Formula  Space group  System  Method  Remark  Result
BaSrGeAs2  P21  -  GGA-PBEsol  -  median optical excitation energy 2.652 eV; ΔE_mix vs. P21/c Ba2GeAs2 and P21/c Sr2GeAs2 7.196 meV/atom
Pb3SSeTe (100) surface  C2/m  19.5 Å thick layer  optB86b-vdW  doubtful: it includes the strain energy of another functional's geometry  surface energy per unit area 0.5 J m-2
Mg2CeSi2  P4/mmm  -  SOGGA  -  largest on-site spin moment 0.393 μ_B
TiV3O8  P1  -  LDA  -  density of states within about 0.4 eV of the Fermi energy 0.447 states/eV per atom; spin polarization near the Fermi level 78.04 %; largest on-site spin moment 1.117 μ_B
Rb2LiDyBr6  P4/mmm  -  GGA-PBEsol  -  a 7.640 angstrom; c-axis length 5.527 angstrom; mass per unit volume 4.220 g cm⁻³; average nearest-neighbor distance 2.931 angstrom; mean interatomic distance between rubidium and its 12 nearest neighbouring atoms 3.850 angstrom
Pd2TeSe6 (11-20) surface  P-31m  6.7 Å thick layer  GGA-PBEsol  -  valence band maximum below the vacuum level 5.0 eV
Sr2Pt3ZnGe4  C222  In at the Ge position (In_{Ge}) (site 3 of 3), 1 out of 12  GGA-PBEsol  -  substitutional energy 0.2 eV
Pb2Sn2MgCdSe6  C2  -  mBEEF  -  hole conductivity effective mass (directional harmonic mean) 0.247 m_0
AlB5P5As  Pm  neutral P monovacancy (V_{P}) (site 2 of 5), 24-atom simulation cell, with respect to the elemental phases  GGA-PBEsol  doubtful: the cell, or its vacuum, may be too small for this result  E_f 4.8 eV
CoNi4Cu (101) surface  P4/mmm  4.8 Å thick layer  HSE06  doubtful: it includes the strain energy of another functional's geometry  surface energy per unit area 1.5 J m-2
CoPtPdNi (100) surface  I-4m2  7.5 Å thick layer  BLYP  doubtful: it includes the strain energy of another functional's geometry  surface energy per unit area 1.2 J m-2
Pt3Ag2 (110) surface  I4/mmm  5.9 Å thick layer  r²SCAN  -  work function φ 5.1 eV
Nb3Ti5C8  R3m  B substituting for C (site 2 of 8), 4.17% B  HSE06  -  density of states within about 0.4 eV of the Fermi energy 0.195 states/eV per atom
Ni4Cu3In3  P-3m1  Zn at the Cu position (Zn_{Cu}) (6-fold site), 1 out of 9  PET-MAD-S 1.6 (machine-learned potential)  -  substitutional energy -0.7 eV
Rh3Bi2S2  R-3m  neutral Bi monovacancy (V_{Bi}) (6-fold site), 28-atom simulation cell, with respect to the elemental phases  HSE06  doubtful: it includes the strain energy of another functional's geometry  E_f 1.9 eV
HgZn2S3 (010) surface  Cmc21  10.2 Å thick layer  HSE06  -  E_vac − E_CBM 4.2 eV
monoclinic calcium carbide-III  -  B at the C position (B_{C}) (5-fold site), 1 out of 16  r2SCAN+D4  -  calculated largest gap near E_F 1.099 eV; calculated energy gap between occupied and unoccupied states 1.099 eV
Rh3NiGa2  P4/mmm  -  HSE06  doubtful: it includes the strain energy of another functional's geometry  formation enthalpy -0.7 eV per atom
BaAgGa6  P4/mmm  -  r²SCAN  doubtful: the average over energy may be far from the value at the Fermi level itself, and can even change the other way  density of states within about 0.4 eV of the Fermi energy 0.290 states/eV per atom
KAs4O6Br  P6/mmm  Sn at the As position (Sn_{As}), 1 out of 12  r²SCAN  -  total spin moment m_s of the cell 1 μ_B; largest on-site spin moment 0.148 μ_B
Al3B5N5P3  Cm  sheet, 2 layers  rVV10  doubtful  valence band maximum below the vacuum level 5.0 eV
CdSn3Se4 (10-10) surface  R-3m  6.0 Å thick layer  HSE06  -  calculated minimum direct band gap 0.648 eV
Li8N2Te  I41md  Cl substituting for Te, 1 in 4  r²SCAN  -  a 7.149 angstrom; c-axis length 10.31 angstrom; ΔV/V (per-atom volumes) 0.730 %
Ba6Au3Sb2As  Immm  -  PBE0-1/3  -  shear modulus (VRH average) 21.03 GPa; Young's modulus E in the Hill approximation 52.44 GPa; maximum phonon frequency at Γ (simulation cell) 113.8 cm-1; ΔE_mix vs. Fm-3m Ba2AuSb and Fm-3m Ba2AuAs 0.567 meV/atom; ν_H 0.247; aggregate compressional wave velocity V_P 2.982 km/s